Calculated properties

otherwise hydrogen-terminated Si(001) 2x1 surface, reaction P(SiH3)3(g) → P(SiH3)2* + SiH3* (dissociative adsorption) at the two atoms of one dimer (bare Si and bare Si), surface cell area 2.36 nm²; r2SCAN+rVV10; zero-point vibrational contribution to the activation energy out of the adsorbed precursor state: -0.03 eV; ZPE correction to the apparent activation barrier, measured from the separated reactants: 0.03 eV; zero-point energy correction to the adsorption energy before reaction: 0.05 eV; difference in zero-point energy between the product and the separated reactants (product minus reactants): 0.04 eV
amorphous SiO$_2$ with 4.1×10¹⁴ OH/cm², reaction O-H* + O-Hf(MeCp)2(OMe)* → (O)2Hf(MeCp)2* + MeOH (later ligand exchange; following O-H* + Hf(MeCp)2Me(OMe) → O-Hf(MeCp)2(OMe)* + CH4; the grafted Hf is bonded to one O of the surface), surface cell area 1.45 nm²; r2SCAN+rVV10 (remark: one patch of a glass that a learned potential made); ZPE contribution to the activation energy: -0.10 eV; ZPE correction to the reaction energy, with separated products as the final state: -0.06 eV